Calculated properties

r²SCAN predicts that rhombohedral Ir$_4$As$_4$Se$_3$S [R3, rhombohedral] has a heat of formation of -0.63 eV per atom.
PBEsol gives hexagonal Fe$_3$PbSi$_2$ [P$\bar{6}$m2, hexagonal] an atomic volume of 14.8 Å3/atom.
r²SCAN predicts that RuB2-type OsB$_2$ ((001)-plane biaxial strain: +1%) has a density of states within about 0.2 eV of the Fermi energy of 0.187 states/eV per atom, a direction-averaged Drude plasma frequency of 4.516 eV, a directionally averaged resistivity–mean free path product of 16.22 10⁻¹⁶ Ω m², an E$_{strain}$ of 3.839 meV/atom and a ⟨σ$_∥$⟩ (tension positive) of 6.540 GPa.
HISS gives HfAu4 [I4/m] (+1% uniaxial strain along [001]) an atomic volume of 17.7 Å3/atom.
PBEsol predicts that SiGe [P-6m2] has an atomic volume of 21.2 Å3/atom.
MACE-MPA-0 (machine-learned potential) gives cubic Pd$_2$ZnAl [Fm$\bar{3}$m, cubic] a highest phonon frequency at q = 0 for the cell used in the calculation of 261.6 1/cm.
DD-r2SCANH predicts that wurtzite BeSe [P6$_3$mc, hexagonal] ((11$\bar{2}$0)-plane biaxial strain: +1.5%) has a calculated electronic band gap of 4.59 eV. In the lab, unstrained BeSe (adamantine, F-43m) shows a band gap of 4.3 eV (300 K).
optPBE-vdW gives rhombohedral NiF3 [R-3c] a magnetic moment per atom of 0.25 μB per atom.